NbS2Cl2 (C2/m, no. 12), neutral S vacancy (V(S)) (site 1 of 2), vs. pure elements, 30 atoms/cell
functional: PBE+D3(BJ)
energy of formation: 0.83 eV

TiMg2GeO6 (R3, no. 146), neutral Ti antisite on the Ge site (Ti(Ge)), vs. pure elements, 40 atoms/cell
functional: SevenNet-0+D3(BJ) (machine-learned potential)
energy of formation: -4.19 eV

HfZr3O8 (I-42m), neutral Zr interstitial, 24-atom cell, from the pure elements
functional: DFT-PBEsol
energy of formation: 2.50 eV

Mo3WTe8 (P-6m2, no. 187), neutral Te vacancy (V(Te)) (site 1 of 4), vs. pure elements, 36 atoms/cell
functional: DFT (r2SCAN)
remark: doubtful: it includes the strain energy of another functional's geometry
energy of formation: 1.76 eV

Ge3Si5 (P3m1, no. 156), neutral Si vacancy (V(Si)) (site 4 of 5), 32-atom supercell, Si-rich conditions
functional: DFT-PBE
energy of formation: 2.42 eV

In3PAs2 (P3m1, no. 156), neutral In vacancy (V(In)) (next to 3 As and 1 P), vs. pure elements, 24 atoms/cell
functional: WC
remark: doubtful: it includes the strain energy of another functional's geometry
energy of formation: 3.59 eV

MgZn7O8 (Pm), neutral O vacancy (site 2 of 8), 32-atom cell, from the pure elements
functional: RPBE
remark: doubtful: it includes the strain energy of another functional's geometry
energy of formation: 3.74 eV

SrCd2As2 (P-3m1), neutral Cd vacancy, under +1.2% of biaxial strain in the (0001) plane (on the ordered crystal's own axes), 30-atom cell, from the pure elements
functional: DFT-PBEsol
remark: doubtful
energy of formation: 1.94 eV

Sr2BN2Br (R-3m, no. 166), neutral Sr vacancy (V(Sr)), vs. pure elements, 24 atoms/cell
functional: DFT-PBEsol
energy of formation: 6.62 eV

Al2GaLa2As (Imm2, no. 44), neutral La antisite on the Ga site (La(Ga)), vs. pure elements, 30 atoms/cell
functional: DFT (r2SCAN)
energy of formation: 3.68 eV

tetragonal rutile SnO2, neutral O vacancy (V(O)), 24-atom supercell, Sn-rich conditions
functional: r2SCAN+rVV10
remark: doubtful: it includes the strain energy of another functional's geometry
energy of formation: 1.82 eV

HfZrSn2S8 (P3m1), neutral S vacancy (site 2 of 8), 36-atom cell, from the pure elements
functional: SevenNet-l3i5+D3(BJ) (machine-learned potential)
energy of formation: 1.64 eV

Sc2YN3 (P-3m1, no. 164), neutral native N interstitial (N(i)), vs. pure elements, 24 atoms/cell
functional: DFT-PBEsol
energy of formation: 2.96 eV

Sn4S7Se (R3m, no. 160), neutral S antisite on the Sn site (S(Sn)) (next to 6 S), vs. pure elements, 24 atoms/cell
functional: rSCAN
remark: doubtful: it includes the strain energy of another functional's geometry
energy of formation: 3.64 eV

MgCd2Zn3O6 (Cm), neutral O vacancy (site 1 of 6), 36-atom cell, from the pure elements
functional: PBE+D3(BJ)
remark: doubtful: it includes the strain energy of another functional's geometry
energy of formation: 2.17 eV

cubic Ag2O, neutral Ag vacancy (V(Ag)), 24-atom supercell, O-rich conditions
functional: PBE+D4
remark: doubtful: it includes the strain energy of another functional's geometry
energy of formation: 0.92 eV